Calculated properties

When Ba2AgAu4Si3 (P-4m2) is calculated with r²SCAN, the unscreened plasma frequency is 4.28 eV, the √⟨v_F²⟩ is 6.24 ×10⁵ m/s, the product of resistivity and mean free path is 17.9 ×10⁻¹⁶ Ω m², the lowest plasma frequency ω_p is 3.27 eV, the highest plasma frequency ω_p in any direction is 4.71 eV and the ρλ along the most favorable axis is 14.4 ×10⁻¹⁶ Ω m².
We ran r²SCAN on Sc6MgIn5 (Immm) and found that its unscreened plasma frequency is 2.75 eV, its √⟨v_F²⟩ is 3.37 ×10⁵ m/s, its product of resistivity and mean free path is 24.4 ×10⁻¹⁶ Ω m², its lowest plasma frequency ω_p is 2.71 eV, its highest plasma frequency ω_p in any direction is 2.78 eV and its ρλ along the most favorable axis is 23.2 ×10⁻¹⁶ Ω m².